r2SCAN meta-GGA predicts that NiPd14Ga in Amm2 has a plasma frequency of 3.87 eV, a rms Fermi velocity of 2.81 ×10⁵ m/s, a resistivity times mean free path of 11.5 ×10⁻¹⁶ Ω m², a lowest plasma frequency of 3.03 eV, a highest plasma frequency of 4.55 eV and a resistivity times mean free path along best axis of 8.33 ×10⁻¹⁶ Ω m². r2SCAN meta-GGA predicts that ZnAlSn in P4/nmm, no. 129 has a plasma frequency of 9.34 eV, a rms Fermi velocity of 13.2 ×10⁵ m/s, a resistivity times mean free path of 7.78 ×10⁻¹⁶ Ω m², a lowest plasma frequency of 9.21 eV, a highest plasma frequency of 9.41 eV and a resistivity times mean free path along best axis of 7.61 ×10⁻¹⁶ Ω m². r2SCAN meta-GGA predicts that Ti6InC in R-3, no. 148 has a plasma frequency of 1.94 eV, a rms Fermi velocity of 1.89 ×10⁵ m/s, a resistivity times mean free path of 26.8 ×10⁻¹⁶ Ω m², a lowest plasma frequency of 1.85 eV, a highest plasma frequency of 2.09 eV and a resistivity times mean free path along best axis of 24.2 ×10⁻¹⁶ Ω m². r2SCAN meta-GGA gives Hf3ZrIr12 in P4/mmm, no. 123 a plasma frequency of 5.77 eV, a rms Fermi velocity of 5.49 ×10⁵ m/s, a resistivity times mean free path of 8.89 ×10⁻¹⁶ Ω m², a lowest plasma frequency of 5.55 eV, a highest plasma frequency of 5.88 eV and a resistivity times mean free path along best axis of 8.55 ×10⁻¹⁶ Ω m². r2SCAN meta-GGA predicts that ScRh2Ge2 in I4/mmm, no. 139 has a plasma frequency of 4.12 eV, a rms Fermi velocity of 4.65 ×10⁵ m/s, a resistivity times mean free path of 15.5 ×10⁻¹⁶ Ω m², a lowest plasma frequency of 3.47 eV, a highest plasma frequency of 5.18 eV and a resistivity times mean free path along best axis of 10.6 ×10⁻¹⁶ Ω m². r2SCAN meta-GGA predicts that PdPt6B3 in P1, no. 1 has a plasma frequency of 3.32 eV, a rms Fermi velocity of 3.95 ×10⁵ m/s, a resistivity times mean free path of 19.4 ×10⁻¹⁶ Ω m², a lowest plasma frequency of 2.95 eV, a highest plasma frequency of 3.67 eV and a resistivity times mean free path along best axis of 16.9 ×10⁻¹⁶ Ω m². r2SCAN meta-GGA gives CrMn2Pt in P4/mmm, no. 123 a plasma frequency of 4.46 eV, a rms Fermi velocity of 5.70 ×10⁵ m/s, a resistivity times mean free path of 15.0 ×10⁻¹⁶ Ω m², a lowest plasma frequency of 3.81 eV, a highest plasma frequency of 5.54 eV and a resistivity times mean free path along best axis of 10.1 ×10⁻¹⁶ Ω m². r2SCAN meta-GGA predicts that CoNiCu in P4/nmm has a plasma frequency of 6.61 eV, a rms Fermi velocity of 5.35 ×10⁵ m/s, a resistivity times mean free path of 7.53 ×10⁻¹⁶ Ω m², a lowest plasma frequency of 6.47 eV, a highest plasma frequency of 6.68 eV and a resistivity times mean free path along best axis of 6.84 ×10⁻¹⁶ Ω m². r2SCAN meta-GGA gives Sr2Mg2Pt in C2/c a plasma frequency of 2.83 eV, a rms Fermi velocity of 3.67 ×10⁵ m/s, a resistivity times mean free path of 25.0 ×10⁻¹⁶ Ω m², a lowest plasma frequency of 2.34 eV, a highest plasma frequency of 3.33 eV and a resistivity times mean free path along best axis of 19.8 ×10⁻¹⁶ Ω m². r2SCAN meta-GGA gives Fe2Ga in P-62m, no. 189 a plasma frequency of 5.62 eV, a rms Fermi velocity of 6.60 ×10⁵ m/s, a resistivity times mean free path of 12.6 ×10⁻¹⁶ Ω m², a lowest plasma frequency of 5.12 eV, a highest plasma frequency of 5.85 eV and a resistivity times mean free path along best axis of 12.4 ×10⁻¹⁶ Ω m². r2SCAN meta-GGA gives ZrMnAs in I4/mmm, no. 139 a plasma frequency of 2.49 eV, a rms Fermi velocity of 3.14 ×10⁵ m/s, a resistivity times mean free path of 26.6 ×10⁻¹⁶ Ω m², a lowest plasma frequency of 2.44 eV, a highest plasma frequency of 2.58 eV and a resistivity times mean free path along best axis of 24.0 ×10⁻¹⁶ Ω m². r2SCAN meta-GGA predicts that BaCu2Au9 in I4_1/amd, no. 141 has a plasma frequency of 4.32 eV, a rms Fermi velocity of 6.86 ×10⁵ m/s, a resistivity times mean free path of 19.3 ×10⁻¹⁶ Ω m², a lowest plasma frequency of 4.04 eV, a highest plasma frequency of 4.82 eV and a resistivity times mean free path along best axis of 15.8 ×10⁻¹⁶ Ω m². r2SCAN meta-GGA predicts that MgIr3P2 in C2/m has a plasma frequency of 2.91 eV, a rms Fermi velocity of 4.52 ×10⁵ m/s, a resistivity times mean free path of 27.6 ×10⁻¹⁶ Ω m², a lowest plasma frequency of 1.66 eV, a highest plasma frequency of 3.39 eV and a resistivity times mean free path along best axis of 19.8 ×10⁻¹⁶ Ω m². r2SCAN meta-GGA predicts that TaNbZn in Cmme, no. 67 has a plasma frequency of 5.47 eV, a rms Fermi velocity of 5.04 ×10⁵ m/s, a resistivity times mean free path of 9.26 ×10⁻¹⁶ Ω m², a lowest plasma frequency of 3.79 eV, a highest plasma frequency of 6.54 eV and a resistivity times mean free path along best axis of 6.35 ×10⁻¹⁶ Ω m². r2SCAN meta-GGA gives MnSc3N4 in Cmmm, no. 65 a plasma frequency of 1.39 eV, a rms Fermi velocity of 3.04 ×10⁵ m/s, a resistivity times mean free path of 90.5 ×10⁻¹⁶ Ω m², a lowest plasma frequency of 0.28 eV, a highest plasma frequency of 1.69 eV and a resistivity times mean free path along best axis of 60.9 ×10⁻¹⁶ Ω m². r2SCAN meta-GGA predicts that Ti5Rh4Pt in P4/mmm, no. 123 has a plasma frequency of 3.62 eV, a rms Fermi velocity of 3.06 ×10⁵ m/s, a resistivity times mean free path of 13.2 ×10⁻¹⁶ Ω m², a lowest plasma frequency of 3.17 eV, a highest plasma frequency of 3.83 eV and a resistivity times mean free path along best axis of 11.5 ×10⁻¹⁶ Ω m². r2SCAN meta-GGA gives La4IrIn2 in C2/m, no. 12 a plasma frequency of 2.47 eV, a rms Fermi velocity of 2.67 ×10⁵ m/s, a resistivity times mean free path of 23.2 ×10⁻¹⁶ Ω m², a lowest plasma frequency of 2.19 eV, a highest plasma frequency of 2.91 eV and a resistivity times mean free path along best axis of 18.2 ×10⁻¹⁶ Ω m². r2SCAN meta-GGA predicts that Y3ScSi2C in Immm, no. 71 has a plasma frequency of 1.24 eV, a rms Fermi velocity of 4.35 ×10⁵ m/s, a resistivity times mean free path of 149 ×10⁻¹⁶ Ω m², a lowest plasma frequency of 1.07 eV, a highest plasma frequency of 1.48 eV and a resistivity times mean free path along best axis of 117 ×10⁻¹⁶ Ω m². r2SCAN meta-GGA predicts that Ba2Rh3Sn5 in Ibam, no. 72 has a plasma frequency of 2.51 eV, a rms Fermi velocity of 3.25 ×10⁵ m/s, a resistivity times mean free path of 27.4 ×10⁻¹⁶ Ω m², a lowest plasma frequency of 2.19 eV, a highest plasma frequency of 2.79 eV and a resistivity times mean free path along best axis of 22.7 ×10⁻¹⁶ Ω m². r2SCAN meta-GGA gives Ti4GeC2Bi in P-6m2, no. 187 a plasma frequency of 4.94 eV, a rms Fermi velocity of 4.95 ×10⁵ m/s, a resistivity times mean free path of 10.7 ×10⁻¹⁶ Ω m², a lowest plasma frequency of 2.24 eV, a highest plasma frequency of 5.84 eV and a resistivity times mean free path along best axis of 7.80 ×10⁻¹⁶ Ω m². r2SCAN meta-GGA predicts that VMnNi2 in P4/mmm has a plasma frequency of 3.62 eV, a rms Fermi velocity of 3.98 ×10⁵ m/s, a resistivity times mean free path of 16.3 ×10⁻¹⁶ Ω m², a lowest plasma frequency of 3.56 eV, a highest plasma frequency of 3.75 eV and a resistivity times mean free path along best axis of 15.2 ×10⁻¹⁶ Ω m². r2SCAN meta-GGA gives Ba2In3Sn2 in C2/m, no. 12 a plasma frequency of 3.19 eV, a rms Fermi velocity of 6.11 ×10⁵ m/s, a resistivity times mean free path of 31.3 ×10⁻¹⁶ Ω m², a lowest plasma frequency of 1.87 eV, a highest plasma frequency of 3.84 eV and a resistivity times mean free path along best axis of 23.5 ×10⁻¹⁶ Ω m². r2SCAN meta-GGA predicts that Hf5Co2 in C2/c, no. 15 has a plasma frequency of 1.90 eV, a rms Fermi velocity of 1.81 ×10⁵ m/s, a resistivity times mean free path of 27.3 ×10⁻¹⁶ Ω m², a lowest plasma frequency of 1.36 eV, a highest plasma frequency of 2.37 eV and a resistivity times mean free path along best axis of 19.0 ×10⁻¹⁶ Ω m². r2SCAN meta-GGA gives CaYPt2P2 in P-3m1, no. 164 a plasma frequency of 4.18 eV, a rms Fermi velocity of 8.68 ×10⁵ m/s, a resistivity times mean free path of 24.8 ×10⁻¹⁶ Ω m², a lowest plasma frequency of 0.71 eV, a highest plasma frequency of 5.10 eV and a resistivity times mean free path along best axis of 16.7 ×10⁻¹⁶ Ω m². r2SCAN meta-GGA gives CoAgAl2 in P4/mmm, no. 123 a plasma frequency of 5.64 eV, a rms Fermi velocity of 8.80 ×10⁵ m/s, a resistivity times mean free path of 14.0 ×10⁻¹⁶ Ω m², a lowest plasma frequency of 4.57 eV, a highest plasma frequency of 6.11 eV and a resistivity times mean free path along best axis of 12.2 ×10⁻¹⁶ Ω m². r2SCAN meta-GGA predicts that Cu3AlTe4 in P-43m, no. 215 has a plasma frequency of 3.77 eV, a rms Fermi velocity of 4.37 ×10⁵ m/s and a resistivity times mean free path of 18.0 ×10⁻¹⁶ Ω m². r2SCAN meta-GGA predicts that SrAu3Ga5 in Cmcm, no. 63 has a plasma frequency of 4.11 eV, a rms Fermi velocity of 7.09 ×10⁵ m/s, a resistivity times mean free path of 21.7 ×10⁻¹⁶ Ω m², a lowest plasma frequency of 3.62 eV, a highest plasma frequency of 4.58 eV and a resistivity times mean free path along best axis of 17.5 ×10⁻¹⁶ Ω m². r2SCAN meta-GGA gives LuCoIr2B2 in Cmmm a plasma frequency of 3.50 eV, a rms Fermi velocity of 4.55 ×10⁵ m/s, a resistivity times mean free path of 19.9 ×10⁻¹⁶ Ω m², a lowest plasma frequency of 2.46 eV, a highest plasma frequency of 4.26 eV and a resistivity times mean free path along best axis of 14.2 ×10⁻¹⁶ Ω m². r2SCAN meta-GGA gives Ti2P in Pnma, no. 62 a plasma frequency of 2.95 eV, a rms Fermi velocity of 2.43 ×10⁵ m/s, a resistivity times mean free path of 15.0 ×10⁻¹⁶ Ω m², a lowest plasma frequency of 2.44 eV, a highest plasma frequency of 3.32 eV and a resistivity times mean free path along best axis of 11.6 ×10⁻¹⁶ Ω m². r2SCAN meta-GGA predicts that Cu3GeSe3S in Cm, no. 8 has a plasma frequency of 2.92 eV, a rms Fermi velocity of 3.40 ×10⁵ m/s, a resistivity times mean free path of 21.7 ×10⁻¹⁶ Ω m², a lowest plasma frequency of 2.86 eV, a highest plasma frequency of 3.03 eV and a resistivity times mean free path along best axis of 19.8 ×10⁻¹⁶ Ω m². r2SCAN meta-GGA predicts that Zr6AlC4 in Cmcm, no. 63 has a plasma frequency of 2.93 eV, a rms Fermi velocity of 3.54 ×10⁵ m/s, a resistivity times mean free path of 22.8 ×10⁻¹⁶ Ω m², a lowest plasma frequency of 1.85 eV, a highest plasma frequency of 3.73 eV and a resistivity times mean free path along best axis of 15.4 ×10⁻¹⁶ Ω m². r2SCAN meta-GGA predicts that Au2Zn in I4/mmm has a plasma frequency of 8.55 eV, a rms Fermi velocity of 13.4 ×10⁵ m/s, a resistivity times mean free path of 9.22 ×10⁻¹⁶ Ω m², a lowest plasma frequency of 8.51 eV, a highest plasma frequency of 8.62 eV and a resistivity times mean free path along best axis of 9.13 ×10⁻¹⁶ Ω m².